DFT results

[r2SCAN+rVV10] NaAg2ICl8 (P2/m): electron effective mass m_e* along the b direction = 5.0 m_e, m_e*[100] = 5.8 m_e
[r2SCAN+rVV10] K3AcNp2S6 (C2/m): electron effective mass m_e* along the b direction = 0.39 m_e, electron mass 4° off the a-axis = 0.44 m_e, electron mass 4° off the ab-plane normal = 0.74 m_e